Computed values

Q: What does DFT-PBEsol give for the (110) YVRu₂ surface (P4/mmm) (4.4-Å-thick slab)?
A: The DOS near EF (about ±0.2 eV) is 0.812 states/eV per atom.

Task: estimate the WC result for the (110) B2 PdCu surface (6.4-Å-thick slab) (remark: doubtful).
Answer: DOS near EF (about ±0.2 eV) 0.845 states/eV per atom

Task: estimate the DFT-PBEsol result for MoSi2-type TaNi₂.
Answer: DOS near EF (about ±0.2 eV) 0.441 states/eV per atom and mean magnitude of the group velocity on the Fermi surface 4.173 10⁵ m/s

Task: estimate the DFT (r2SCAN) result for a (0001)-oriented film of lanthanum (≈9 Å thick, La → Y substitution at the outermost La sites).
Answer: DOS near EF (about ±0.2 eV) 2.443 states/eV per atom

Q: What does DFT (LDA) give for the (010) WMo₃ surface (Immm) (8.9-Å-thick slab)?
A: The DOS near EF (about ±0.2 eV) is 0.895 states/eV per atom.

Q: What does DFT-PBE give for the (112̄0) Si₂CGe surface (P3m1) (5.1-Å-thick slab)?
A: The DOS near EF (about ±0.2 eV) is 0.424 states/eV per atom.

Q: What does WC+SOC give for the (0001) silver surface (R3̄m) (4.9-Å-thick slab) (remark: doubtful)?
A: The DOS near EF (about ±0.2 eV) is 0.309 states/eV per atom.

Q: What does rSCAN give for a (311)-oriented film of strontium (slab thickness of about 8 Å)?
A: The DOS near EF (about ±0.2 eV) is 1.496 states/eV per atom.

Task: estimate the optB88-vdW result for the (100) surface of SrCu2Ge2 (I4/mmm) (8.4 Å film) (remark: doubtful).
Answer: DOS near EF (about ±0.2 eV) 0.414 states/eV per atom

Task: estimate the DFT-PBE result for the (010) titanium aluminide surface (C2/m) (10.2-Å-thick slab).
Answer: DOS near EF (about ±0.2 eV) 0.725 states/eV per atom

Q: What does DFT-PBE give for the (100) Ag₂CuSn surface (Pmn2₁) (9.2-Å-thick slab)?
A: The DOS near EF (about ±0.2 eV) is 0.268 states/eV per atom.

Task: estimate the DFT (r2SCAN) result for the (112̄0) WSiC₂ surface (P3m1) (4.6-Å-thick slab).
Answer: DOS near EF (about ±0.2 eV) 0.407 states/eV per atom

Q: What does DFT-PBE give for the (001) surface of rutile VO2 (P42/mnm) (4.3 Å film)?
A: The DOS near EF (about ±0.2 eV) is 0.353 states/eV per atom, the spin polarization near EF is 98.70 % and the largest single-site spin moment (m_max) is 0.824 μ_B.

Q: What does DFT-PBE give for the (001) ZrTi₄N₅ surface (I4/m) (8.7-Å-thick slab)?
A: The DOS near EF (about ±0.2 eV) is 0.477 states/eV per atom.

Q: What does DFT-PBE give for the (010) VW₂Si₆ surface (C2/m) (9.0-Å-thick slab)?
A: The DOS near EF (about ±0.2 eV) is 0.649 states/eV per atom.

Task: estimate the DFT-PBEsol result for the (100) C54 titanium digermanide surface (Fddd) (7.6-Å-thick slab).
Answer: DOS near EF (about ±0.2 eV) 0.792 states/eV per atom